Relaxed structures from a DFT study of a Si vacancy near the interface of nitrided SiO2 on the polar faces of 4H-SiC

They can include metastable forms and reference structures, such as a clean host or a free molecule. Learned potentials proposed many of the starting structures, and made any amorphous part.

A periodic cell (C83H3N13O62Si121, net moment 2 μB), relaxed in r2SCAN:
282
Lattice="11.0972 0 0 -0.4268 11.089 0 -0.4669 -0.38 26.8402" pbc="T T T"
C 7.969 0.721 0.553
C 2.006 2.08 0.729
C 3.264 7.308 0.706
C 0.187 7.968 0.697
C 10.11 2.96 0.81
C 6.321 6.538 0.76
N 4.982 1.402 0.936
C 1.192 5.078 0.881
N 8.352 8.809 0.892
N 5.381 9.59 0.874
N 10.523 10.995 0.909
N 7.075 3.631 0.98
N 4.169 4.306 0.984
N 9.229 5.846 1.016
N 2.425 10.274 0.956
Si 9.711 1.158 1.325
Si 5.005 7.876 1.287
Si 1.971 8.573 1.341
Si 10.024 9.311 1.302
Si 7.081 10.03 1.262
Si 1.553 0.349 1.379
Si 6.66 1.925 1.357
Si 3.733 2.612 1.38
Si 0.742 3.353 1.444
Si 8.758 4.158 1.444
Si 5.82 4.799 1.441
Si 2.92 5.534 1.444
Si 8.027 7.099 1.41
Si 4.115 10.782 1.373
Si -0.181 6.269 1.482
C 9.664 1.159 3.231
C 6.686 1.879 3.249
C 4.968 7.797 3.203
C 1.969 8.521 3.237
C 10.102 9.263 3.214
C 7.104 10.053 3.19
C 1.552 0.406 3.27
C 3.685 2.617 3.278
C 0.722 3.357 3.312
C 8.811 4.112 3.314
C 5.831 4.852 3.305
C 2.856 5.582 3.313
C -0.144 6.307 3.334
C 7.955 7.082 3.281
C 4.117 10.758 3.26
Si 6.251 0.164 3.886
Si 3.263 0.894 3.908
Si 0.278 1.637 3.917
Si 8.381 2.376 3.899
Si 5.401 3.114 3.905
Si 2.42 3.849 3.945
Si 7.531 5.354 3.923
Si 4.559 6.087 3.91
Si 1.567 6.812 3.919
Si 9.664 7.564 3.908
Si 6.674 8.322 3.862
Si 3.686 9.031 3.872
Si 0.697 9.763 3.881
Si 8.813 10.51 3.85
Si 10.529 4.579 3.954
C 6.248 0.161 5.789
C 3.265 0.898 5.803
C 0.278 1.643 5.82
C 8.382 2.374 5.79
C 5.406 3.119 5.793
C 2.41 3.856 5.84
C 10.534 4.584 5.841
C 7.525 5.355 5.8
C 4.555 6.091 5.795
C 1.564 6.82 5.806
C 9.657 7.569 5.79
C 6.667 8.31 5.77
C 3.687 9.031 5.781
C 0.701 9.761 5.777
C 8.808 10.504 5.754
Si 1.56 0.407 6.416
Si 9.661 1.129 6.396
Si 6.675 1.882 6.423
Si 3.69 2.621 6.43
Si 8.797 4.114 6.4
Si 5.82 4.85 6.424
Si 2.855 5.592 6.419
Si -0.159 6.34 6.404
Si 7.949 7.079 6.413
Si 4.97 7.81 6.42
Si 1.984 8.544 6.429
Si 10.09 9.289 6.413
Si 7.102 10.022 6.407
Si 4.115 10.754 6.426
Si 0.723 3.348 6.537
C 1.521 0.225 8.253
C 9.649 1.126 8.268
C 6.677 1.877 8.315
C 3.873 2.676 8.265
C 8.741 4.131 8.262
C 5.806 4.86 8.314
C 2.855 5.604 8.291
C -0.178 6.395 8.271
C 7.949 7.077 8.305
C 4.972 7.805 8.315
C 1.99 8.541 8.33
C 10.081 9.301 8.308
C 7.101 10.014 8.305
C 4.121 10.746 8.329
C 0.611 3.46 8.433
Si 9.975 2.872 8.825
Si 7.956 0.643 8.936
Si 7.07 3.617 8.926
Si 1.125 5.214 8.851
Si 9.235 5.838 8.907
Si 6.249 6.572 8.944
Si 0.266 8.082 8.943
Si 8.387 8.795 8.94
Si -0.149 -0.065 8.954
Si 4.963 1.374 8.97
Si 4.103 4.36 8.969
Si 3.272 7.311 8.96
Si 5.401 9.515 8.956
Si 2.423 10.271 8.986
Si 0.743 3.319 10.447
C 10.05 2.83 10.673
C 1.163 5.134 10.711
C 7.97 0.636 10.834
C 7.114 3.599 10.817
C 9.265 5.808 10.804
C 6.27 6.55 10.843
C 0.278 8.039 10.849
C 8.409 8.784 10.837
C -0.117 -0.09 10.858
C 4.949 1.378 10.865
C 4.135 4.338 10.878
C 3.274 7.288 10.867
C 5.406 9.493 10.862
C 2.412 10.27 10.898
Si 9.702 1.149 11.423
C 1.855 2.249 11.361
Si 8.854 4.06 11.375
Si -0.115 6.285 11.431
Si 7.991 7.047 11.428
Si 6.688 1.878 11.45
Si 5.863 4.824 11.484
Si 2.833 5.547 11.48
Si 4.985 7.754 11.502
Si 1.978 8.507 11.5
Si 10.116 9.28 11.482
Si 7.117 10 11.465
Si 4.135 10.732 11.497
Si 1.562 0.391 11.595
Si 3.703 2.629 11.553
C 1.103 2.973 12.606
C 9.768 1.136 13.315
C 6.735 1.862 13.321
C 8.966 4.006 13.272
C 8.028 7.028 13.294
C 5.954 4.805 13.4
C 2.86 5.468 13.412
C -0.077 6.193 13.365
C 4.994 7.697 13.426
C 1.99 8.443 13.388
C 10.142 9.27 13.398
C 7.14 9.984 13.355
C 4.169 10.686 13.389
C 3.795 2.583 13.457
C 1.633 0.326 13.582
Si -0.273 4.295 13.6
Si 0.423 1.751 13.835
Si 2.307 3.68 13.833
Si 8.468 2.328 13.904
Si 7.726 5.294 13.898
Si 9.71 7.527 13.942
Si 3.708 8.949 13.95
Si 8.841 10.522 13.949
Si 6.296 0.138 13.968
Si 5.503 3.104 14.036
Si 6.73 8.233 13.979
Si 3.381 0.852 14.069
Si 4.589 5.931 14.056
Si 1.599 6.678 14.074
Si 0.745 9.68 14.115
C 0.726 3.314 14.937
O 8.459 2.185 15.549
O 8.017 5.37 15.514
H 6.753 8.218 15.46
O 3.507 8.899 15.573
O 8.607 10.728 15.586
N 6.36 0.398 15.711
O 3.696 0.945 15.692
O 4.569 5.641 15.696
N 9.561 7.692 15.66
N 5.464 3.084 15.796
N 1.652 6.735 15.861
N 0.758 9.364 15.857
H 0.546 3.426 15.999
Si 7.986 0.756 16.197
Si 5.123 1.45 16.334
Si 2.157 8.375 16.308
Si 9.045 6.232 16.42
Si 5.045 4.475 16.748
O 10.412 5.361 16.712
Si -0.602 8.704 16.718
Si 0.648 6.195 17.195
O 6.137 5.174 17.73
O 8.277 6.7 17.734
O 0.049 7.615 17.744
O 7.979 0.887 17.776
O 3.936 3.904 17.83
O 2.617 8.342 17.834
O 9.758 9.612 17.842
O 4.97 1.508 17.951
Si 6.918 6.345 18.518
O 1.194 5.611 18.631
O 6.031 7.696 18.66
O 0.314 0.582 18.79
Si 4.018 2.569 18.763
O 2.542 1.941 18.942
Si 10.027 10.423 19.214
Si 7.656 0.392 19.274
O 6.058 10.35 19.305
Si 2.507 8.81 19.362
O 2.109 10.376 19.364
Si 1.748 0.692 19.545
Si 5.583 8.84 19.72
O 9.031 -0.251 19.791
O 7.457 5.826 19.942
Si 0.707 6.349 20.038
O 3.995 8.748 19.977
O 7.434 1.733 20.144
O 10.164 6.208 20.127
O 1.469 7.804 20.109
O 4.612 2.815 20.236
O -0.365 9.773 20.562
Si 8.821 5.525 20.763
O 8.933 3.897 20.874
O 1.428 0.834 21.142
O 6.273 8.455 21.124
Si 7.924 2.713 21.35
O 1.198 5.629 21.41
Si 5.124 2.622 21.754
Si 0.213 10.658 21.821
O 6.548 3.385 21.906
O 5.43 1.076 22.154
O 8.578 6.144 22.227
O 7.592 10.447 22.165
O 8.657 1.85 22.513
Si 6.612 9.215 22.493
O 10.528 0.049 22.756
O 3.987 3.126 22.772
O 1.259 9.905 22.806
Si 8.976 0.339 23.008
Si 1.29 5.779 23.013
O 5.299 9.803 23.223
O 7.341 8.177 23.45
Si 5.275 0.231 23.527
Si 7.727 6.622 23.494
O 2.339 6.927 23.451
O 1.83 4.376 23.577
O 6.389 5.724 23.667
O -0.103 6.13 23.744
O 3.716 0.222 23.874
Si 3.187 3.667 24.058
Si 2.026 10.365 24.167
O 8.634 0.023 24.578
O 4.576 7.331 24.701
O 6.142 0.853 24.769
O 4.202 4.689 24.794
Si 5.291 5.879 24.834
O 8.628 6.547 24.814
Si 2.978 7.531 24.8
O 2.554 9.065 24.947
O 1.496 0.146 25.128
O 2.649 2.537 25.086
Si 10.116 6.062 25.104
O -0.064 2.174 25.219
O 8.258 2.376 25.354
Si 7.598 0.87 25.515
O 9.966 4.481 25.471
Si 1.413 1.666 25.692
Si 9.72 2.923 25.831
O 2.514 6.707 26.128
O -0.302 7.158 26.128
O 6.125 5.888 26.212
H 0.771 4.702 26.631

A periodic cell (C83H3N13O62Si121, charge -2, net moment 2 μB), relaxed in r2SCAN:
282
Lattice="11.0972 0 0 -0.4268 11.089 0 -0.4669 -0.38 26.8402" pbc="T T T"
C 7.98 0.711 0.551
C 2.02 2.07 0.721
C 3.28 7.299 0.707
C 0.202 7.96 0.694
C 10.122 2.95 0.804
C 6.331 6.528 0.764
N 4.997 1.388 0.927
C 1.206 5.069 0.869
N 8.367 8.797 0.888
N 5.397 9.575 0.871
N 2.442 10.261 0.945
N 10.537 10.983 0.901
N 7.085 3.619 0.967
N 4.183 4.295 0.974
N 9.243 5.836 1.002
Si 9.725 1.146 1.331
Si 5.019 7.864 1.303
Si 1.987 8.562 1.349
Si 10.039 9.301 1.312
Si 7.096 10.015 1.273
Si 1.569 0.335 1.385
Si 6.671 1.915 1.366
Si 3.75 2.6 1.385
Si 0.756 3.344 1.446
Si 8.767 4.148 1.444
Si 5.832 4.786 1.448
Si 2.934 5.523 1.445
Si 8.042 7.087 1.417
Si 4.13 10.769 1.381
Si -0.166 6.262 1.48
C 9.679 1.147 3.223
C 6.703 1.867 3.246
C 4.986 7.784 3.207
C 1.986 8.508 3.235
C 10.119 9.252 3.213
C 7.122 10.041 3.191
C 1.57 0.392 3.26
C 3.702 2.602 3.268
C 0.736 3.346 3.3
C 8.82 4.1 3.298
C 5.846 4.839 3.304
C 2.872 5.572 3.303
C -0.127 6.302 3.318
C 7.972 7.068 3.281
C 4.134 10.744 3.257
Si 6.269 0.152 3.894
Si 3.278 0.88 3.918
Si 0.298 1.621 3.922
Si 8.4 2.366 3.906
Si 5.416 3.1 3.916
Si 2.44 3.837 3.944
Si 10.537 4.576 3.941
Si 7.547 5.339 3.934
Si 4.573 6.071 3.921
Si 1.582 6.798 3.925
Si 9.683 7.553 3.919
Si 6.693 8.308 3.874
Si 3.701 9.018 3.882
Si 0.715 9.752 3.896
Si 8.833 10.501 3.862
C 6.27 0.147 5.786
C 3.286 0.88 5.796
C 0.301 1.624 5.8
C 8.405 2.363 5.788
C 5.423 3.101 5.79
C 2.435 3.841 5.814
C 10.535 4.587 5.794
C 7.543 5.338 5.804
C 4.57 6.073 5.798
C 1.58 6.801 5.803
C 9.678 7.556 5.794
C 6.687 8.295 5.773
C 3.705 9.014 5.779
C 0.723 9.752 5.776
C 8.831 10.495 5.758
Si 9.696 1.127 6.412
Si 6.699 1.872 6.43
Si 3.698 2.6 6.45
Si 8.828 4.101 6.418
Si 5.838 4.829 6.435
Si 2.863 5.565 6.432
Si -0.141 6.315 6.423
Si 7.972 7.062 6.425
Si 4.986 7.792 6.426
Si 1.997 8.526 6.439
Si 10.118 9.278 6.427
Si 7.126 10.012 6.415
Si 4.133 10.741 6.429
Si 1.585 0.402 6.471
Si 0.728 3.349 6.505
C 1.582 0.267 8.283
C 9.694 1.125 8.277
C 6.711 1.859 8.313
C 3.875 2.637 8.27
C 0.623 3.466 8.294
C 8.78 4.107 8.281
C 5.827 4.837 8.318
C 2.864 5.568 8.298
C -0.15 6.366 8.29
C 7.97 7.06 8.313
C 4.99 7.782 8.314
C 2.017 8.507 8.33
C 10.105 9.289 8.314
C 7.127 10.003 8.305
C 4.146 10.721 8.318
Si 10.109 2.879 8.843
Si -0.077 -0.061 8.935
Si 8.003 0.641 8.93
Si 4.982 1.358 8.949
Si 7.109 3.601 8.928
Si 1.127 5.093 8.866
Si 9.263 5.816 8.918
Si 6.267 6.551 8.941
Si 0.287 8.054 8.942
Si 8.416 8.784 8.936
Si 5.42 9.5 8.945
Si 4.109 4.32 8.955
Si 3.28 7.274 8.953
Si 2.42 10.263 8.957
C 10.077 2.834 10.7
C 1.169 5.119 10.736
C -0.102 -0.1 10.848
C 8 0.628 10.832
C 5.017 1.349 10.844
C 7.135 3.595 10.829
C 9.274 5.802 10.828
C 6.28 6.543 10.842
C 8.42 8.777 10.837
C 2.084 2.026 10.856
C 4.149 4.324 10.865
C 3.288 7.264 10.866
C 0.285 8.024 10.861
C 5.424 9.479 10.852
C 2.442 10.205 10.877
Si 0.772 3.298 10.999
Si 9.724 1.148 11.419
Si 6.713 1.866 11.436
Si 3.722 2.578 11.444
Si 8.873 4.057 11.412
Si 7.997 7.044 11.43
Si 1.611 0.377 11.48
Si 5.864 4.816 11.47
Si 2.842 5.532 11.472
Si -0.11 6.273 11.462
Si 4.991 7.747 11.488
Si 1.994 8.488 11.485
Si 10.128 9.285 11.47
Si 7.129 9.998 11.45
Si 4.147 10.718 11.464
C 0.768 3.301 12.781
C 9.738 1.166 13.329
C 6.702 1.878 13.316
C 8.913 4.045 13.342
C 8.008 7.051 13.305
C 7.124 10.004 13.348
C 3.717 2.603 13.382
C 5.916 4.826 13.397
C 2.835 5.496 13.423
C -0.118 6.245 13.431
C 4.979 7.716 13.421
C 1.977 8.473 13.386
C 10.122 9.303 13.395
C 4.149 10.703 13.367
C 1.604 0.395 13.515
Si 0.38 1.832 13.847
Si 2.224 3.72 13.837
Si -0.35 4.365 13.825
Si 6.268 0.154 13.944
Si 8.427 2.355 13.915
Si 7.676 5.321 13.915
Si 9.69 7.571 13.948
Si 3.694 8.975 13.934
Si 8.821 10.552 13.94
Si 3.342 0.882 14.01
Si 5.438 3.12 13.986
Si 4.559 5.955 14.046
Si 6.71 8.258 13.969
Si 1.575 6.716 14.072
Si 0.728 9.739 14.075
C 0.741 3.304 15.124
O 7.958 5.436 15.542
H 6.726 8.249 15.453
O 3.654 0.963 15.647
O 8.408 2.195 15.566
O 3.501 8.927 15.567
O 8.573 10.736 15.588
N 6.319 0.405 15.701
O 4.56 5.678 15.701
N 9.524 7.754 15.674
N 5.4 3.099 15.764
N 0.745 9.414 15.839
N 1.636 6.778 15.87
Si 7.943 0.757 16.183
H 0.709 3.292 16.213
Si 5.075 1.46 16.291
Si 2.141 8.421 16.288
Si 8.999 6.3 16.425
Si 5.019 4.489 16.723
O 10.363 5.423 16.73
Si -0.611 8.755 16.702
Si 0.617 6.243 17.179
O 6.119 5.166 17.728
O 0.034 7.668 17.744
O 7.942 0.873 17.771
O 3.921 3.928 17.833
O 8.236 6.754 17.755
O 2.598 8.405 17.826
O 9.761 9.665 17.84
O 4.923 1.513 17.919
Si 6.882 6.346 18.515
O 1.166 5.647 18.619
Si 4.003 2.584 18.742
O 5.97 7.68 18.686
O 0.282 0.64 18.824
O 2.519 1.98 18.961
Si 10.01 10.459 19.215
Si 7.63 0.388 19.265
O 6.035 10.344 19.32
Si 2.474 8.846 19.353
O 2.078 10.414 19.378
Si 1.725 0.733 19.561
Si 5.543 8.839 19.732
O 9.006 -0.243 19.796
O 7.431 5.819 19.939
Si 0.682 6.378 20.022
O 3.954 8.776 19.993
O 7.412 1.734 20.136
O 10.139 6.221 20.122
O 1.44 7.835 20.104
O 4.616 2.803 20.219
O -0.38 9.805 20.564
Si 8.8 5.526 20.751
O 8.921 3.895 20.862
O 6.232 8.453 21.137
O 1.414 0.866 21.163
Si 7.912 2.711 21.337
O 1.181 5.655 21.394
Si 5.119 2.616 21.738
Si 0.205 10.678 21.826
O 6.54 3.387 21.897
O 5.437 1.075 22.152
O 8.566 6.136 22.22
O 7.593 10.429 22.161
O 8.643 1.84 22.496
Si 6.603 9.208 22.5
O 10.519 0.054 22.768
O 3.978 3.119 22.75
O 1.257 9.915 22.796
Si 8.963 0.334 23.008
Si 1.279 5.786 22.999
O 5.304 9.812 23.242
O 2.324 6.933 23.445
O 7.332 8.163 23.447
Si 5.28 0.242 23.534
O 1.829 4.378 23.541
Si 7.725 6.608 23.496
O 6.392 5.704 23.666
O -0.113 6.123 23.734
O 3.716 0.233 23.859
Si 3.178 3.663 24.039
Si 2.031 10.37 24.158
O 8.615 0.012 24.57
O 4.578 7.322 24.652
O 6.142 0.869 24.771
O 4.196 4.684 24.77
Si 5.288 5.871 24.829
O 8.631 6.54 24.809
Si 2.984 7.53 24.79
O 2.572 9.069 24.921
O 1.499 0.144 25.116
O 2.639 2.535 25.061
Si 10.12 6.053 25.108
O -0.059 2.166 25.209
O 8.27 2.365 25.342
Si 7.599 0.866 25.53
O 9.97 4.469 25.452
Si 1.416 1.66 25.697
Si 9.729 2.913 25.836
O 2.538 6.711 26.119
O -0.292 7.156 26.115
O 6.112 5.893 26.204
H 0.788 4.692 26.619

A periodic cell (C83H3N13O62Si121, charge -1, net moment 1 μB), relaxed in r2SCAN:
282
Lattice="11.0972 0 0 -0.4268 11.089 0 -0.4669 -0.38 26.8402" pbc="T T T"
C 7.972 0.712 0.567
C 2.01 2.071 0.745
C 3.266 7.294 0.727
C 0.19 7.954 0.714
C 10.114 2.95 0.83
C 6.322 6.523 0.775
C 1.195 5.065 0.901
N 8.361 8.796 0.904
N 5.385 9.576 0.881
N 10.528 10.984 0.923
N 4.983 1.392 0.953
N 7.08 3.619 0.996
N 4.171 4.293 1
N 9.234 5.832 1.026
N 2.428 10.261 0.967
Si 5.008 7.861 1.303
Si 10.032 9.3 1.324
Si 7.086 10.016 1.276
Si 1.557 0.339 1.402
Si 9.718 1.148 1.35
Si 6.661 1.916 1.382
Si 3.734 2.602 1.409
Si 8.033 7.085 1.424
Si 1.973 8.562 1.365
Si 4.119 10.769 1.389
Si 0.746 3.342 1.477
Si 8.763 4.147 1.469
Si 5.822 4.783 1.465
Si 2.92 5.516 1.474
Si -0.177 6.255 1.505
C 4.974 7.779 3.211
C 10.115 9.253 3.231
C 7.112 10.039 3.196
C 1.558 0.399 3.285
C 9.672 1.149 3.25
C 6.687 1.87 3.27
C 3.68 2.605 3.302
C 0.722 3.345 3.339
C 8.817 4.101 3.333
C 5.832 4.831 3.325
C 2.855 5.561 3.34
C 7.961 7.067 3.291
C 1.971 8.51 3.258
C 4.124 10.742 3.269
C -0.14 6.293 3.352
Si 6.26 0.149 3.896
Si 3.269 0.879 3.924
Si 8.388 2.365 3.92
Si 5.39 3.095 3.942
Si 7.532 5.339 3.942
Si 4.561 6.068 3.928
Si 1.571 6.797 3.942
Si 9.672 7.554 3.926
Si 6.681 8.307 3.872
Si 3.693 9.014 3.883
Si 0.709 9.765 3.915
Si 8.822 10.499 3.864
Si 0.29 1.632 3.971
Si 2.407 3.826 4.012
Si 10.537 4.564 3.994
C 6.264 0.143 5.79
C 3.282 0.875 5.806
C 8.391 2.363 5.803
C 5.384 3.091 5.84
C 7.515 5.342 5.81
C 4.56 6.073 5.801
C 1.569 6.805 5.822
C 9.666 7.571 5.801
C 6.676 8.294 5.772
C 3.7 9.01 5.783
C 0.725 9.775 5.822
C 8.816 10.487 5.755
C 0.292 1.641 5.858
C 2.384 3.826 5.905
C 10.505 4.607 5.87
Si 9.682 1.11 6.403
Si 6.687 1.865 6.429
Si 8.794 4.111 6.416
Si 5.816 4.827 6.435
Si 2.861 5.562 6.436
Si -0.157 6.337 6.426
Si 7.959 7.065 6.419
Si 4.982 7.788 6.423
Si 1.998 8.527 6.437
Si 10.109 9.288 6.423
Si 7.117 10.004 6.409
Si 4.133 10.732 6.421
Si 1.581 0.435 6.458
Si 3.654 2.59 6.476
Si 0.589 3.423 6.815
C 9.635 1.044 8.267
C 6.694 1.856 8.31
C 8.761 4.122 8.271
C 5.799 4.794 8.318
C 2.928 5.617 8.297
C -0.165 6.385 8.285
C 7.969 7.059 8.308
C 5.001 7.786 8.312
C 2.013 8.527 8.327
C 10.146 9.315 8.311
C 7.119 9.985 8.301
C 4.157 10.711 8.315
C 1.689 0.515 8.377
C 3.591 2.489 8.388
Si 10.059 2.809 8.659
Si 1.185 5.138 8.729
Si -0.082 -0.043 8.94
Si 7.971 0.61 8.93
Si 4.998 1.34 8.948
Si 7.105 3.59 8.928
Si 9.261 5.819 8.909
Si 6.258 6.536 8.937
Si 0.295 8.056 8.947
Si 8.425 8.791 8.931
Si 5.434 9.484 8.943
C 2.373 1.757 9.038
Si 4.084 4.294 8.958
Si 3.307 7.297 8.957
Si 2.457 10.241 8.964
C 2.114 2.019 10.53
C 10.137 2.834 10.571
C 1.184 5.089 10.649
C -0.086 -0.101 10.835
C 8.005 0.626 10.824
C 5.023 1.343 10.835
C 7.151 3.584 10.817
C 9.284 5.801 10.805
C 6.288 6.535 10.834
C 8.433 8.776 10.828
C 5.436 9.473 10.848
C 4.161 4.317 10.856
C 3.298 7.267 10.861
C 0.3 8.019 10.852
C 2.454 10.21 10.868
Si 0.787 3.306 10.989
Si 9.738 1.156 11.373
Si 6.723 1.862 11.431
Si 3.73 2.579 11.42
Si 8.903 4.047 11.353
Si 2.848 5.529 11.443
Si -0.092 6.259 11.421
Si 8.008 7.04 11.416
Si 7.141 9.993 11.45
Si 1.622 0.383 11.459
Si 5.882 4.81 11.463
Si 5.004 7.741 11.489
Si 2.004 8.483 11.484
Si 10.139 9.277 11.463
Si 4.165 10.711 11.465
C 0.8 3.27 12.742
C 9.751 1.168 13.287
C 6.71 1.87 13.303
C 3.712 2.587 13.338
C 8.939 4.028 13.286
C 8.023 7.043 13.286
C 7.136 9.996 13.341
C 5.931 4.816 13.381
C 2.843 5.486 13.394
C -0.096 6.229 13.392
C 4.993 7.708 13.415
C 1.992 8.469 13.373
C 10.137 9.3 13.377
C 4.164 10.695 13.358
C 1.622 0.401 13.464
Si 0.389 1.823 13.82
Si 2.237 3.714 13.812
Si -0.329 4.349 13.78
Si 6.283 0.147 13.941
Si 8.44 2.351 13.889
Si 7.701 5.307 13.885
Si 9.707 7.56 13.927
Si 3.709 8.967 13.929
Si 8.834 10.551 13.921
Si 3.358 0.873 13.991
Si 5.446 3.112 13.967
Si 4.571 5.945 14.031
Si 6.727 8.246 13.965
Si 1.588 6.709 14.06
Si 0.742 9.73 14.054
C 0.753 3.293 15.086
H 6.747 8.234 15.447
O 8.423 2.199 15.537
O 8.003 5.408 15.506
O 3.66 0.96 15.622
N 9.544 7.744 15.649
O 3.512 8.927 15.557
O 8.594 10.753 15.563
N 6.332 0.407 15.69
N 5.388 3.094 15.736
O 4.555 5.667 15.679
N 0.756 9.419 15.813
N 1.648 6.777 15.852
Si 7.958 0.766 16.174
H 0.714 3.287 16.173
Si 5.079 1.456 16.282
Si 2.151 8.421 16.279
Si 9.022 6.286 16.404
Si 5.021 4.486 16.711
O 10.39 5.415 16.706
Si -0.602 8.756 16.684
Si 0.635 6.241 17.174
O 6.131 5.169 17.694
O 8.246 6.744 17.721
O 0.047 7.669 17.72
O 7.955 0.884 17.759
O 3.93 3.923 17.823
O 2.601 8.403 17.813
O 9.773 9.666 17.821
O 4.926 1.513 17.903
Si 6.894 6.344 18.495
O 1.174 5.651 18.616
Si 4.005 2.579 18.74
O 5.988 7.68 18.666
O 0.287 0.634 18.814
O 2.521 1.974 18.941
Si 10.017 10.452 19.208
Si 7.637 0.387 19.254
Si 2.482 8.844 19.345
O 6.038 10.346 19.291
O 2.086 10.411 19.363
Si 1.729 0.728 19.553
Si 5.556 8.84 19.715
O 9.007 -0.261 19.777
O 7.444 5.814 19.915
Si 0.688 6.376 20.027
O 3.966 8.769 19.972
O 7.42 1.727 20.13
O 10.145 6.217 20.117
O 1.445 7.834 20.092
O 4.611 2.79 20.217
O -0.374 9.806 20.56
Si 8.803 5.521 20.745
O 8.921 3.891 20.857
O 6.246 8.463 21.121
O 1.424 0.861 21.154
Si 7.911 2.708 21.335
O 1.183 5.663 21.403
Si 5.114 2.612 21.741
Si 0.207 10.681 21.826
O 6.535 3.386 21.886
O 5.433 1.073 22.159
O 8.555 6.13 22.213
O 7.598 10.434 22.163
O 8.636 1.846 22.503
Si 6.608 9.211 22.492
O 10.52 0.067 22.76
O 3.976 3.118 22.757
O 1.253 9.921 22.806
Si 8.965 0.34 23.012
Si 1.279 5.782 23.01
O 5.305 9.806 23.235
O 7.333 8.162 23.437
Si 5.278 0.233 23.538
O 1.822 4.368 23.544
Si 7.719 6.606 23.493
O 2.33 6.921 23.465
O 6.381 5.712 23.674
O -0.112 6.121 23.749
O 3.718 0.221 23.876
Si 3.173 3.66 24.046
Si 2.025 10.366 24.171
O 8.621 0.019 24.577
O 4.571 7.322 24.703
O 6.142 0.858 24.779
O 4.187 4.684 24.779
Si 5.282 5.868 24.843
O 8.626 6.534 24.807
Si 2.972 7.524 24.814
O 2.552 9.061 24.939
O 1.499 0.145 25.135
O 2.636 2.536 25.078
Si 10.113 6.052 25.117
O -0.065 2.165 25.234
O 8.264 2.368 25.366
Si 7.598 0.865 25.535
O 9.966 4.471 25.478
Si 1.412 1.661 25.712
Si 9.723 2.915 25.856
O 2.512 6.705 26.144
O -0.308 7.149 26.138
O 6.111 5.867 26.221
H 0.775 4.686 26.651
